DFT results

KOH (potassium hydroxide) (#14)
functional: DFT-r2SCAN
average frequency weighted by the K partial VDOS: 127 cm⁻¹
average frequency weighted by the O partial VDOS: 270 cm⁻¹
average frequency weighted by the H partial VDOS: 1680 cm⁻¹

HP-potassium triborate (#15)
functional: DFT-r2SCAN
average frequency weighted by the K partial VDOS: 125 cm⁻¹
average frequency weighted by the B partial VDOS: 876 cm⁻¹
average frequency weighted by the O partial VDOS: 590 cm⁻¹

Mg2ZnRuO6 (#146)
functional: DFT-r2SCAN
phonon band centre: 361 cm⁻¹
Debye temperature from the first moment of the phonon density of states: 693 K
largest frequency gap in the phonon band structure: 23 cm⁻¹
zero-point energy (ZPE): 67.2 meV/atom
constant-volume specific heat capacity at 298 K: 0.613 J/(g K)

Y3(BO3)S3 (#2)
functional: DFT-r2SCAN
average frequency weighted by the Y partial VDOS: 157 cm⁻¹
average frequency weighted by the B partial VDOS: 897 cm⁻¹
average frequency weighted by the O partial VDOS: 483 cm⁻¹
average frequency weighted by the S partial VDOS: 241 cm⁻¹